DFT results

Compound; Symmetry; System; Functional; Remark; Result; lab value
CdGaSbTe; Pca2_1; temperature: 300; Boltzmann equation in r2SCAN+rVV10; -; "average κ_lat (r2SCAN+vdW, 300 K) 4.2 W/(m·K); smallest principal value of the lattice thermal conductivity tensor at 300 K from the Boltzmann transport equation with r²SCAN 3.99 W/(m·K); κ_L,max/κ_L,min at 300 K (r2SCAN, BTE) 1.15; ⟨Γ/ω⟩ (phonon BTE, r2SCAN, 300 K) 1.40 %; r2SCAN BTE coherent share of κ_lat at 300 K 2.00 %"; -
beryllium diphosphide; C2/c; -; the Bethe-Salpeter equation for an X-ray absorption spectrum (on r2SCAN's bands); at one of P's 5 sites; P K-edge XANES first-peak cross section (BSE) 0.30 Mb; -
Ca2O8Zr3; C2/m; -; r²SCAN; -; "ion-clamped dielectric constant 3.73; lowest zone-centre optical mode frequency 109 cm-1; maximum zone-center phonon frequency with LO-TO splitting 687 cm-1"; -
indium arsenide (1 1 0) surface; P4_2/mnm; -; r2SCAN+rVV10; perhaps lowered by a distortion; surface energy 0.6 J/m2; InAs (F-43m): surface energy = 0.43 J/m² (single crystal, (110) face, indentation)
BiScSe3 (0 0 1) surface; P2_1/m; -; r2SCAN+rVV10; -; surface energy 0.4 J/m2; -
Co5Ir2 (3 1 -1) surface; C2/m; -; r²SCAN; -; E_vac − E_F 5.2 eV; -
CaIn4Ni; Cmcm; -; r²SCAN; -; "mass density 6.90 g/cm³; formation energy ΔE_cp relative to the most competing phases 14 meV atom⁻¹; cohesive energy 3.10 eV atom⁻¹; electronic density of states at the Fermi level N(E_F) 0.34 per eV per atom"; -
Hf3N2O3 (1 0 0) surface; Cmcm; -; r2SCAN+rVV10; -; surface energy 1.5 J/m2; -